Simulation summary

We ran SOGGA11 on orthorhombic B3N2P (Imm2) (+2.4% biaxial strain parallel to (100)) and found that its lowest zone-center optical phonon frequency (negative if imaginary) is 352.9 cm-1.

When orthorhombic Zn2GeO4 (Imma) is calculated with HSE06, the lowest zone-center optical phonon frequency (negative if imaginary) is 95.60 cm-1.

When Ti8Si5C (I-4) is calculated with PBEsol, the lowest zone-center optical phonon frequency (negative if imaginary) is 106.0 cm-1.

We ran MACE-MPA-0 (machine-learned potential) on NaGaSe2O8 (C2/m) and found that its lowest zone-center optical phonon frequency (negative if imaginary) is 61.64 cm-1.

When tetragonal La2FeAlO6 (I4/m) (+3% biaxial strain parallel to (001)) is calculated with PBEsol (remark: not the ground state), the lowest zone-center optical phonon frequency (negative if imaginary) is -104.8 cm-1.

When TiMnMo (Imma) is calculated with PBEsol, the lowest zone-center optical phonon frequency (negative if imaginary) is 129.0 cm-1.

When monoclinic InGa5Te3Se3 (Cm) (under uniaxial strain of +2% in the [010] direction, other dimensions fixed) is calculated with rVV10, the lowest zone-center optical phonon frequency (negative if imaginary) is 40.40 cm-1.

When tetragonal HfZrO4 (I-4m2) (under 2.5 GPa) is calculated with r2SCAN, the lowest zone-center optical phonon frequency (negative if imaginary) is 132.6 cm-1, the directionally averaged lattice thermal conductivity κ_L at 300 K is 14.71 W/m-K, the lattice thermal conductivity κ_⊥ (normal to c) at 300 K is 18.36 W/m-K, the phonon thermal conductivity along the c-axis at 300 K is 7.404 W/m-K and the mean phonon thermal conductivity κ_ph at 300 K, excluding phonon-isotope scattering is 14.81 W/m-K.

We ran HSE06 on tetragonal BaLa2Ag (P4mm) and found that its lowest zone-center optical phonon frequency (negative if imaginary) is 44.94 cm-1.

When monoclinic Zr3S3SeTe2 (Cm) (-1.5% biaxial strain parallel to (001)) is calculated with rVV10, the lowest zone-center optical phonon frequency (negative if imaginary) is 32.24 cm-1.

When tetragonal Na2GaAlO4 (I-4) is calculated with HSE06, the lowest zone-center optical phonon frequency (negative if imaginary) is 145.3 cm-1.

We ran PET-OMat-S (machine-learned potential) on tetragonal HfVZn (P4/nmm) and found that its lowest zone-center optical phonon frequency (negative if imaginary) is 78.60 cm-1.

We ran vdW-DF3-opt2 on cubic HfAuLi2 (F-43m) (at the lattice parameters of HfAuZn2) and found that its lowest zone-center optical phonon frequency (negative if imaginary) is 120.3 cm-1.

When Cu4Zn3Al (I4/mmm) is calculated with r2SCAN, the lowest zone-center optical phonon frequency (negative if imaginary) is 81.75 cm-1.

We ran PBEsol on tetragonal Mg2Cd3Se5 (I-4m2) (-0.5% biaxial strain parallel to (001)) and found that its lowest zone-center optical phonon frequency (negative if imaginary) is 34.25 cm-1.

We ran PBEsol on tetragonal Mg2ZnO3 (I4/mmm) (uniaxial [110] strain of -1.2%) and found that its lowest zone-center optical phonon frequency (negative if imaginary) is 154.5 cm-1, its directionally averaged lattice thermal conductivity κ_L at 300 K is 19.85 W/m-K, its lattice thermal conductivity κ_⊥ (normal to c) at 300 K is 22.74 W/m-K and its mean phonon thermal conductivity κ_ph at 300 K, excluding phonon-isotope scattering is 20.52 W/m-K.